First-principles data

Task: estimate the HSE06 on r²SCAN geometries result for an In atom (neighbours O at 2.11, 2.12, 2.14, 2.19, 2.24 and 2.36 Å; nearest metal Ga at 3.00 Å; 5.23 Å from the defect) at an O vacancy (charge +1; the missing O was bonded to 1 In and 2 Zn; nearest metals Zn at 1.7 Å, In at 2.2 Å, Zn at 2.3 Å, Zn at 3.7 Å and In at 4.0 Å) in reduced-density amorphous InGaZnO4 (ρ = 5.24 g cm⁻³) (remark: not checked against measurements; a learned potential made the glass; this method's Ga and In couplings were 30 to 70% too small in two measured radicals; the isotropic part lacks core polarization; this form is never the stable one in HSE06).
Answer: isotropic hyperfine interaction with the indium-115 nucleus 95.0 MHz, A_min(¹¹⁵In) (hyperfine principal value of smallest magnitude) 90.0 MHz, principal value of A(¹¹⁵In) with the second-largest magnitude 91.0 MHz and A_max(¹¹⁵In) (hyperfine principal value of largest magnitude) 105 MHz

Q: What does DFT (r2SCAN) give for Ru-substituting Cu at the [001] symmetric tilt Σ5 (310) grain boundary in CsCl-type RuAl (X_Ru substitutional at the GB, distance to GB plane 1.7 Å, one X atom per 0.84 nm²) (remark: not checked against measurements)?
A: The energy of the segregated solute minus that of the solute on a substitutional site in bulk RuAl is 0.46 eV.

Task: estimate the optB86b-vdW on r²SCAN geometries result for Ti_Ta in hexagonal tantalum nitride (TaN) [P-6m2, No. 187] (remark: not checked against measurements).
Answer: heat of solution of titanium (references: bulk Ti and bulk Ta) -0.76 eV

Task: estimate the harmonic transition-state theory on r²SCAN+rVV10//rev-vdW-DF2 result for the reaction MoH2(EtCp)2* → MoH2(cyclo[C(CHCH3)CHCHCHCH])(EtCp)* + H* on Mo(110) (remark: the same calculation in rev-vdW-DF2 missed its lab check on barriers; it probably has a faster way to split).
Answer: log10 of the rate constant of the forward reaction in s⁻¹ at 200 °C 10.7, log10 of the rate constant of the forward reaction in s⁻¹ at 300 °C 11.1, log10 of the rate constant of the forward reaction in s⁻¹ at 400 °C 11.3, log₁₀(k_−1/s⁻¹), reverse step, per site with θ = 1 for each reacting adsorbate, T = 300 °C 2.7 and common logarithm of the reaction probability per molecule striking the surface from the gas at 300 °C 0.0

Task: estimate the r²SCAN+rVV10 result for monoclinic ZrO2 (P21/c) alloyed with Ti at 6.25% of the metal sites (on a (001) polar-phase template at 0% epitaxial strain, in its own energetically favored orientation, one Zr30Ti2O64 quasirandom configuration).
Answer: ECN(Ti) 5.8, mean bond length of titanium atoms 2.016 Å, ECN(Zr) 6.7, mean bond length of zirconium atoms 2.140 Å, ECN(O) 3.4 and mean bond length of oxygen atoms 2.131 Å

Task: estimate the DFT (PBEsol) result for a SrTiO3/SrHfO3 superlattice (perovskite structure, (111) orientation) (period of 1 + 1 cation planes, relaxed to zero stress, P21/c, pseudocubic frame with a ≤ b ≤ c) (remark: the same calculation in r2SCAN+rVV10 missed its lab check; omits the quantum motion that keeps real SrTiO3 non-polar).
Answer: ω_soft (E ∥ a) 131 cm^-1, soft phonon frequency for polarization along b 172 cm^-1, soft phonon frequency for polarization along c 172 cm^-1, ratio of the soft-mode dielectric strength to the ionic permittivity along a 0.30, soft-mode fraction of the ionic dielectric tensor component ε_ion,bb 0.24 and ratio of the soft-mode dielectric strength to the ionic permittivity along c 0.24

Q: What does ωB97M-V/C-PCM//B3LYP-D4 give for the reaction of HF(aq) with the low-k SiOCH model cluster Si(CH3)2(OH)-OSi(OH)3 that cleaves the Si–O bond (3 extra explicit H2O, [etchant] = 1 M, associative pathway) (remark: this method missed its lab check)?
A: The ΔG‡ at 25 °C (maximum rise in G from the reactants or any prior minimum) is 93.1 kJ mol⁻¹ and the log₁₀(k_TST/s⁻¹) per bond (25 °C, [etchant] = 1 M) is -3.5.

Task: estimate the r²SCAN ΔSCF on HSE06 geometries result for a Hf atom (bonded to 5 O at 1.95 to 2.18 Å; 3.2 Å into the amorphous HfO2 from the interface) in a stack of a-HfO2/a-In2O3 stack (remark: atoms' shifts narrowly missed their lab check; one small model of the interface; the frozen core made Hf's shifts 21% too large in test molecules).
Answer: EB − ⟨EB⟩ for Hf 4f (average taken inside the amorphous HfO2) 0.24 eV